Calculated properties

| Crystal | Symmetry | System | Method | Remark | Result |
|---|---|---|---|---|---|
| Zn8N4H3F | C222 | - | r²SCANh | doubtful: it includes the strain energy of another functional's geometry | mixing energy relative to Zn2NF and Zn2NH in the I41/amd structure -6.372 meV atom⁻¹ |
| NbW2Mo | Fm-3m | (110) surface, 9.0 Å film | HSE06 | - | computed E_gap 0.00 eV |
| Ti2VMo2 | R-3m | - | GAM | - | electronic density of states near the Fermi level (within about 0.2 eV) 1.301 states/eV per atom |
| TaW4Mo | P21/m | - | LDA | doubtful: it includes the strain energy of another functional's geometry | formation energy from the elements -0.06 eV atom⁻¹ |
| Ir4RhAl5 | P4/mmm | (110)-oriented surface, 4.2 Å film | rMS-RPBEl | doubtful: it includes the strain energy of another functional's geometry | surface energy σ 2.37 J/m^2 |
| ordered Hf0.6Ti0.4C | C2/m | Ag_Ti, 1 in 6 | HSE06 | doubtful: it includes the strain energy of another functional's geometry | ΔE_sub 7.68 eV |
| c-BAs | - | (110)-oriented surface, 6.8 Å film | LDA | - | E_vac − E_CBM 5.09 eV |
| Co4Pt3 | I4/mmm | (100) surface, 6.6 Å film | PBEsol | - | magnetic moment per atom 1.20 μ_B/atom |
| KIrS2 | P-3m1 | (11-20)-oriented surface, 3.7 Å film | optB88-vdW | - | E_vac − E_CBM 2.88 eV |
| BSe | R3m | sheet, 2 layers | rVV10 | - | electron band mass 0.33 m0 |
| Mg8Pt2Bi3 | Cmmm | V_Bi^× (11-fold site), 26-atom cell | r2SCAN | - | average outward relaxation of the first-neighbor shell around the defect 0.002 Å; largest host-atom relaxation distance 0.625 Å |
| Rb2NaErF6 | Fm-3m | Lu_Er, 1 in 4 | HSE06 | - | computed widest DOS gap near the Fermi level E_F 7.529 eV; computed HOMO-LUMO energy gap ΔE_HL 7.529 eV; net magnetic moment of the simulation cell (spin only) 9 μ_B; largest local magnetic moment (spin contribution) 2.957 μ_B |
| Mg2PbGe3Sn2Se8 | C2/m | - | r2SCAN | - | mass density 5.785 g cm⁻³; ⟨d_NN⟩ 2.834 Å; a-axis length 14.10 Å; unit cell dimension b 8.152 Å; cell parameter along the c axis 8.189 Å; lattice parameter β (conventional cell) 125.0 deg |
| PbCdSnTe3 | Imm2 | (010)-oriented surface, 12.6 Å film | HSE06 | - | E_vac − E_CBM 4.07 eV |
| TaNb2MoC2 | P3m1 | - | PBEsol | - | electronic density of states near the Fermi level (within about 0.4 eV) 0.384 states/eV per atom |
| WRh2Al | P4/mmm | - | r2SCAN | - | a-axis length 2.824 Å; cell parameter along the c axis 6.980 Å |
| YNi2CuGa4 | R-3m | (11-20)-oriented surface, 10.1 Å film | vdW-DF2 | - | electronic density of states near the Fermi level (within about 0.2 eV) 0.467 states/eV per atom |
| CsNa2F3 | Immm | (010)-oriented surface, 11.4 Å film | r2SCAN | - | E_vac − E_VBM 6.35 eV |
| Y3Cu2Ga7 | R-3m | B_i^×, 48-atom cell | optB88-vdW | - | electronic density of states near the Fermi level (within about 0.4 eV) 0.333 states/eV per atom |
| Ti4AuInC2 | P-6m2 | (11-20)-oriented surface, 7.7 Å film | PBEsol | - | work function φ 3.56 eV |
| LaTaN2O | Fmm2 | P substituting for N (6-fold site), 1 in 16 | r²SCAN+SOC | doubtful: it includes the strain energy of another functional's geometry | ΔE_sub 2.96 eV |
| Sc3GeS2 | Immm | (001) surface, 22.3 Å film | PBEsol | - | electronic density of states near the Fermi level (within about 0.2 eV) 0.348 states/eV per atom |
| K2CdPbO4 | P2/m | Pb_Cd^×, 32-atom cell, from the pure elements | HSE06 | doubtful: it includes the strain energy of another functional's geometry | formation energy 1.03 eV |
| YPdGa2 | Cmcm | - | HSE06 | - | electronic density of states near the Fermi level (within about 0.2 eV) 0.332 states/eV per atom |
| Bi2O3 | Pbcn | (010) surface, 5.2 Å film | LDA | - | E_vac − E_CBM 2.48 eV |
| AgHgSCl | Pmma | - | PBEsol | - | highest phonon frequency at q = 0 for the cell used in the calculation 344.0 cm-1 |
| LaNi2GeSb | P4/nmm | - | PBEsol | - | electronic density of states near the Fermi level (within about 0.4 eV) 0.531 states/eV per atom |
| SrVP2O8 | C2/m | v_Sr^×, 48-atom cell | r2SCAN | - | net magnetic moment of the simulation cell (spin only) 2 μ_B; largest local magnetic moment (spin contribution) 0.851 μ_B |
| IrRhCo2 | I-4m2 | Co_Ir^×, 36-atom cell | PBEsol | - | electronic density of states near the Fermi level (within about 0.4 eV) 1.418 states/eV per atom; spin polarization around the Fermi energy -11.43 %; net magnetic moment of the simulation cell (spin only) 22.77 μ_B; largest local magnetic moment (spin contribution) 1.692 μ_B |
| La2AuGe | Fm-3m | - | PET-OMat-S (machine-learned potential) | - | cell volume per atom 27.0 Å³ per atom |
| PtSeTe | C2/m | H_i^×, 36-atom cell | HSE06 | - | electronic density of states near the Fermi level (within about 0.4 eV) 0.241 states/eV per atom |
| SrCa2Mg3O6 | C2/m | - | SevenNet-l3i5+D3(BJ) (machine-learned potential) | - | Hill-averaged shear modulus G_H 71.49 GPa; E_VRH 177.5 GPa; highest phonon frequency at q = 0 for the cell used in the calculation 536.9 cm-1; mixing energy relative to SrCa5O6 and SrMg5O6 in the C2/m structure 54.54 meV atom⁻¹; polycrystalline Poisson's ratio ν (Hill average) 0.241; aggregate compressional wave velocity V_P 7.406 km/s |